Computed values

alpha-Al2O3 [R-3c], Mg-Hf pair (Mg_Al–Hf_Al), charge +1, spin 1/2, about C1 symmetry, nucleus: O with 3 Al at 1.84 to 2.02 Å and 1 Mg at 2.36 Å, with the most spin
functional: r2SCAN on HSE06 geometries
remark: in a test radical the isotropic part was over 25% off the all-electron value
¹⁷O Fermi contact term: -73.9 MHz
¹⁷O anisotropic hfi parameter (A∥ − a)/2: -83.0 MHz

HfZrO4 [Pc], W on Hf's site next to interstitial O, polar orthorhombic phase, Hf and Zr in alternate (001) planes, charge -1, spin 1/2, about C1 symmetry, nucleus: O with 1 W at 1.97 Å, 1 Hf at 2.07 Å and 1 Zr at 2.28 Å, 1.97 Å from the atom with the most spin
functional: HSE06 hybrid DFT
¹⁷O Fermi contact term: 2.59 MHz
¹⁷O anisotropic hfi parameter (A∥ − a)/2: -5.71 MHz
¹⁷O quadrupole coupling constant: -2.45 MHz
quadrupole asymmetry parameter: 0.75
Voronoi spin population of the atom: 0.040 electrons
p-orbital spin population in the atom's PAW sphere: 0.010 electrons

monoclinic HfO2 [P21/c], Ti-F pair (Ti_Hf–F_O), charge -1, spin 1, on the O site with 3 Hf at a mean 2.08 Å, about C1 symmetry, nucleus: O with 3 Hf at 2.09 to 2.18 Å and 1 Ti at 2.21 Å, 2.21 Å from the atom with the most spin
functional: PBEsol on HSE06 geometries
¹⁷O Fermi contact term: 2.77 MHz
¹⁷O anisotropic hfi parameter (A∥ − a)/2: 0.84 MHz
¹⁷O quadrupole coupling constant: -0.93 MHz
Voronoi spin population of the atom: 0.038 electrons

monoclinic ZrO2, vacancy-Sr pair (V_O–Sr_Zr), charge -1, spin 1/2, on the O site with 3 Zr at a mean 2.09 Å, about C1 symmetry, nucleus: O with 4 Zr at 2.10 to 2.28 Å, 5.54 Å from the atom with the most spin
functional: HSE06 hybrid DFT
¹⁷O Fermi contact term: -7.93 MHz
¹⁷O anisotropic hfi parameter (A∥ − a)/2: -1.48 MHz
¹⁷O quadrupole coupling constant: -0.76 MHz
quadrupole asymmetry parameter: 0.79
Voronoi spin population of the atom: 0.010 electrons
net s-electron spin within the atom's projector augmented-wave sphere: 0.001 electrons

MgO, Mg-site Rh (Rh_Mg), charge +2, spin 1/2, about D4h symmetry, nucleus: O with 1 Rh at 2.04 Å and 5 Mg at 2.13 to 2.22 Å, 2.04 Å from the atom with the most spin, mean of 2 alike
functional: r2SCAN on HSE06 geometries
remark: in a test radical the isotropic part was over 25% off the all-electron value
¹⁷O Fermi contact term: -0.15 MHz
¹⁷O anisotropic hfi parameter (A∥ − a)/2: 1.07 MHz

zircon (ZrSiO4), Si-site P (P_Si), charge -2, spin 1/2, about C1 symmetry, nucleus: O with 2 Zr at 1.92 to 2.02 Å, 2.67 Å from the atom with the most spin
functional: HSE06 hybrid DFT
remark: this charge is never the stable one
¹⁷O Fermi contact term: -27.0 MHz
¹⁷O anisotropic hfi parameter (A∥ − a)/2: -2.22 MHz
¹⁷O quadrupole coupling constant: 1.30 MHz
quadrupole asymmetry parameter: 0.18
Voronoi spin population of the atom: 0.028 electrons
net s-electron spin within the atom's projector augmented-wave sphere: 0.003 electrons

HfSiO4 [I41/amd], La on Hf's site next to Y on Hf's site, charge 0, spin 1, about C1 symmetry, nucleus: O with 1 Si at 1.62 Å, 1 Hf at 2.15 Å and 1 Y at 2.60 Å, 6.67 Å from the atom with the most spin
functional: HSE06 hybrid DFT
remark: the defect's images may have set the spin's place
¹⁷O Fermi contact term: -16.3 MHz
¹⁷O anisotropic hfi parameter (A∥ − a)/2: -37.9 MHz
¹⁷O quadrupole coupling constant: -8.18 MHz
quadrupole asymmetry parameter: 0.84
Voronoi spin population of the atom: 0.461 electrons
net s-electron spin within the atom's projector augmented-wave sphere: 0.008 electrons

low quartz (SiO2), Si-site Ir (Ir_Si), charge -2, spin 1/2, about C1 symmetry, nucleus: O with 1 Si at 1.58 Å and 1 Ir at 1.99 Å, 1.99 Å from the atom with the most spin
functional: HSE06 hybrid DFT
¹⁷O Fermi contact term: 2.19 MHz
¹⁷O anisotropic hfi parameter (A∥ − a)/2: -13.5 MHz
¹⁷O quadrupole coupling constant: 5.09 MHz
quadrupole asymmetry parameter: 0.57
Voronoi spin population of the atom: 0.078 electrons
p-orbital spin population in the atom's PAW sphere: 0.051 electrons

anatase TiO2, Ti-site vanadium, charge 0, spin 1/2, about Cs symmetry, nucleus: O with 2 Ti at 1.88 to 1.90 Å and 1 V at 2.08 Å, 2.08 Å from the atom with the most spin
functional: r2SCAN on HSE06 geometries
remark: in a test radical the isotropic part was over 25% off the all-electron value
¹⁷O Fermi contact term: -1.51 MHz
¹⁷O anisotropic hfi parameter (A∥ − a)/2: -2.46 MHz

beta-Ga2O3 [C2/m], vacancy-Ca pair (V_O–Ca_Ga), charge 0, spin 1/2, on the O site with 3 Ga at a mean 1.91 Å and the Ga site with 6 O at a mean 2.00 Å, about C1 symmetry, nucleus: O with 3 Ga at 1.86 to 1.92 Å, 3.5 Å from the atom with the most spin
functional: r2SCAN on HSE06 geometries
remark: this charge is never the stable one; in a test radical the isotropic part was over 25% off the all-electron value
¹⁷O Fermi contact term: -18.2 MHz
¹⁷O anisotropic hfi parameter (A∥ − a)/2: -2.24 MHz